Calculated properties

## CsRbNbVN₄ in F-43m, #216
HSEsol results
remark: doubtful: the cell and its end members may not have kept one structure
ΔH_mix relative to CsRbV₂N₄ (F-43m) and CsRbNb₂N₄ (F-43m): 4.990 meV atom⁻¹

## Hf₆GaBi₂ in P-62m, #189, (10-10) surface, film 19.7 angstroms in thickness
r²SCAN+SOC results
D(E) averaged from about 0.2 eV below to about 0.2 eV above EF: 0.671 states/eV per atom

## Sr₂Ga₃ in Cmcm, #63
r²SCAN results
lattice parameter a: 4.784 Å
b-axis length: 26.98 Å
unit cell dimension c: 4.320 Å

## U₂BiN₂ in I4/mmm, #139, (101) surface, film 7.4 angstroms in thickness
PET-OMat-S (machine-learned potential) results
surface energy per unit area: 1.07 J/m^2

## Y₃Ag₂Si₄ in C2/m, #12, (010) surface, film 4.2 angstroms in thickness
GGA-PBEsol results
work function φ: 3.98 eV

## AuAg in Pmma, #51, (110) surface, film 12.2 angstroms in thickness
EAM (force field) results
surface energy per unit area: 1.15 J/m^2

## scheelite lutetium orthoniobate, (001) surface, film 8.1 angstroms in thickness
HSE results
theoretical direct band gap: 5.437 eV

## MgBe₂S₃ in Cc, #9, (010) surface, film 5.5 angstroms in thickness
r²SCAN results
electron affinity χ: 2.69 eV